| Compound | Symmetry | Functional | Result |
|---|---|---|---|
| Zr2NiSi2 | C2/m | DFT-r2SCAN | mean Bader charge on zirconium atoms 1.44 e; mean Bader charge on nickel atoms -0.84 e; mean Bader charge on silicon atoms -1.02 e |
| Ti₆CSb | R-3 | DFT-r2SCAN | density of states at the Fermi level with spin-orbit coupling 0.53 per eV per atom |
| CaNi₂Al | P6₃/mmc | DFT-r2SCAN | volume per atom 18.0 Å³ per atom |
| AgCr₂PaO₈ | I-4m2 | DFT-r2SCAN | E_hull 83 meV atom⁻¹; cohesive energy per atom 5.47 eV atom⁻¹; D_calc 5.94 g/cm³; formation energy per atom including spin-orbit coupling -2.231 eV atom⁻¹ |